Calculated properties

gaseous Ru(allyl)I(CO)2⁺, doublet, cation of: (allyl)dicarbonyliodoruthenium | ωB97X-D3(BJ) | shortest Ru-C distance (center to ligand) 1.828 Å | longest Ru-C distance (center to ligand) 2.213 Å | Ru-I distance 2.516 Å | C-Ru-C angle 90 degrees | smallest C-Ru-I angle 95 degrees | largest C-Ru-I angle 103 degrees
an O vacancy in amorphous In2O3, 180-atom sample no. 1 | DD-PBE0 + transition-state theory with r2SCAN prefactors (remark: a learned potential made the glass; not checked against measurements; corrected for the glass's own relaxation; a lower path may be missing) | log10 of the defect's diffusivity in cm²/s (charge +2, at 100 °C) -13.2 | log10 of the defect's diffusivity in cm²/s (charge +2, at 200 °C) -10.7 | log10 of the defect's diffusivity in cm²/s (charge +2, at 300 °C) -9.1 | log10 of the defect's diffusivity in cm²/s (charge +2, at 400 °C) -8.1
4H-SiC (P63mc, No. 186), antisite Si on the C sublattice next to a C vacancy, 4H polytype, charge +1, spin 1/2, on the quasi-cubic site of C and the quasi-cubic site of C, about C1 symmetry, nucleus: C with 4 Si at 1.86 to 1.90 Å, 3.78 Å from the atom with the most spin | HSE06 | isotropic ¹³C hyperfine coupling a 20.4 MHz | axial ¹³C hyperfine coupling b (A∥ = a + 2b) 5.11 MHz | net spin on the atom (in its Voronoi cell) 0.046 electrons | net s spin on the atom (in its PAW sphere) 0.004 electrons | net p spin on the atom (in its PAW sphere) 0.028 electrons
MoP4 (C2/c), r2SCAN structure, axes a < c < b | r2SCAN + SOC + Boltzmann transport with a constant mean free path (remark: the same calculation in r2SCAN missed its lab check; its Fermi surface is small, so slight doping could change this greatly) | apparent carrier density from the size of the mean Hall coefficient at 295 K 0.132 ×10²² cm⁻³ | Hall mobility at 295 K per nm of mean free path 2.70 cm²/(V s)
clean Ru(0001) surface, inhibitor layer of (dimethylamino)dimethyl(3,3,3-trifluoropropyl)silane (bound by SiMe2(C2H4CF3)(NMe2) → SiC7H15NF3* + ½ H2), 1.57 nm² cell | optB88-vdW//r2SCAN+rVV10 (remark: r2SCAN+rVV10 missed its lab check on layers' densities and losses) | saturation coverage (until sites run out or further molecules gain over 1.3 eV less than the first) 2.5 molecules per nm²
the reaction TiBr4* + H* → TiBr3* + HBr* on N/Ti-terminated TiN(100) | harmonic transition-state theory on optB88-vdW//rev-vdW-DF2 (remark: the same calculation in rev-vdW-DF2 missed its lab check on barriers; freeing the products takes more than this barrier; only an estimate, as no saddle converged; a reactant or product has no intact minimum) | log10 of the forward rate constant in s⁻¹ (200 °C, per site at unit coverages) -7.5 | log10 of the forward rate constant in s⁻¹ (300 °C, per site at unit coverages) -3.7 | log10 of the forward rate constant in s⁻¹ (400 °C, per site at unit coverages) -1.1
AsH3 adsorbed on Si(100)-(2×1), with one Cl on each dimer atom, coverage 0.85 per nm², intact | RPBE-D3//r2SCAN+rVV10 (remark: not checked against measurements) | adsorption energy (negative if bound) -0.15 eV
Zr-substituted perovskite SrTiO3 (1 Zr on Ti sites per 4 formula units), (001) film clamped to the lattice of SrRuO3, space group P4, pseudocubic axes a ≤ b | r2SCAN+rVV10 (remark: this method missed its lab check; functionals give different space groups; for one orientation of the dopants; the cell is polar, so this may be a frozen ferroelectric's response; r2SCAN+rVV10 missed a lab check of how strain shifts anatase's soft mode; omits the quantum motion that keeps real SrTiO3 non-polar) | soft-mode frequency along a 40 cm-1 | soft-mode frequency along b 40 cm-1 | soft-mode frequency along c 165 cm-1 | soft-mode share of the ionic permittivity along a 0.27 | soft-mode share of the ionic permittivity along b 0.27 | soft-mode share of the ionic permittivity along c 0.32